DFT results

LDA predicts that ordered Sr₂Ge₀.₅Sn₀.₅ (R3̄m) (remark: doubtful: the gap is so narrow that the bands may be inverted) has an effective mass of electrons of 0.52 m_e. r2SCAN gives ordered TiPtGe₀.₅Sn₀.₅ (R3m) an effective mass of electrons of 0.61 m_e. PBEsol+U gives LiBa2CuO4 (P4/mmm) (remark: doubtful) an effective mass of electrons of 1.36 m_e. LDA gives MgSnPAs (I2₁2₁2₁) an effective mass of electrons of 0.09 m_e.